We ran r2SCAN on YLaGe₃ (space group Cmcm, #63) and found that its unscreened intraband plasma energy is 3.03 eV, its unscreened plasma energy (minimum over polarisation directions) is 2.52 eV, its first (lowest) plasmon energy is 14.24 eV, its LSPR quality factor −ε′/ε″ (λ = 633 nm) is 0.12, its percentage of solar radiation absorbed by an opaque slab is 45 % and its VLT (10 nm film) is 29 %.
When BaCa2F6 (space group C2/m) is calculated with r2SCAN, the avg. Bader charge (Ba) is 1.74 e, the avg. Bader charge (Ca) is 1.67 e and the avg. Bader charge (F) is -0.85 e.
When Ga₂Au₈Mn (space group P-1, #2) is calculated with r2SCAN, the enthalpy of formation is -0.1 eV/atom.
When Cu₂Pd₃Ti₄ (space group C2/m, #12) is calculated with r2SCAN, the avg. Bader charge (Ti) is 1.22 e, the avg. Bader charge (Pd) is -1.19 e and the avg. Bader charge (Cu) is -0.67 e.
We ran r2SCAN on In₂BiSbO₈ (space group Cmmm, #65) and found that its incompressibility is 172 GPa.
When Ru₂Mn (space group C2/m, #12) is calculated with r2SCAN, the volume dependence of the magnetic moment, ∂ln m/∂ln V is 1.26 and the incompressibility K is 207 GPa.
We ran r2SCAN+rVV10 on C₁₄H₁₉NO₅ (space group P1, #1) and found that its 24 component of the elastic stiffness tensor in Voigt notation is 1.0 GPa, its 25 component of the elastic stiffness tensor in Voigt notation is -1.9 GPa, its 26 component of the elastic stiffness tensor in Voigt notation is 0.3 GPa, its 34 component of the elastic stiffness tensor in Voigt notation is 0.8 GPa, its 35 component of the elastic stiffness tensor in Voigt notation is -3.1 GPa and its 36 component of the elastic stiffness tensor in Voigt notation is -3.0 GPa.
We ran r2SCAN+rVV10 on C₂₄H₁₆HgMn₂N₄S₆Sb₂ (space group P-1, #2) and found that its energy above hull (E_hull) is 160 meV/atom, its crystal binding energy relative to isolated atoms is 5.06 eV/atom, its density is 2.67 g/cc and its formation energy with SOC is -0.095 eV/atom.